V6WO12 (R-3), neutral O_i defect, 38-atom cell | r²SCAN | electronic density of states near the Fermi level (within about 0.4 eV): 0.280 states/eV per atom | spin polarization near E_F: 98.76 % | net spin magnetisation per cell: 22 μ_B | maximum atom-resolved spin moment: 1.593 μ_B
Sr2FePbO6 (P21/c) | LDA (remark: not the ground state) | electronic density of states near the Fermi level (within about 0.4 eV): 0.279 states/eV per atom | spin polarization near E_F: -45.37 % | maximum atom-resolved spin moment: 2.752 μ_B
Cu3NiTe4 (P-43m), I_Te defect, 1 in 16 | SG4 | electronic density of states near the Fermi level (within about 0.4 eV): 0.691 states/eV per atom
discandium carbide (P-3m1), B_C defect, 1 in 9 | HSE12 | electronic density of states near the Fermi level (within about 0.4 eV): 0.448 states/eV per atom